PBEsol ΔSCF on r²SCAN geometries run on wurtzite ZnO (space group P63mc), Li_i-Ag_Zn, charge 0, atom: O with 3 Zn at 1.92 to 1.94 Å and 1 Ag at 2.16 Å, 2.2 Å from the defect (remark: such values missed their lab check) finished: change in oxygen 1s binding energy from its perfect-crystal value = -0.49 eV
PBEsol ΔSCF on r²SCAN+rVV10 geometries run on pristine TiN(100), O atom (in CO; bonded to C) of the adsorbed product of the step CoCp(CO)2 → Co(C5H5)(CO)* + CO*, coverage 0.86 per nm² (remark: not checked against measurements; the product may have lower forms) finished: ΔEB(O 1s) + Φ(adsorbate-free surface), relative to gaseous (C5H5)Co(CO)2, O bonded to C = -3.11 eV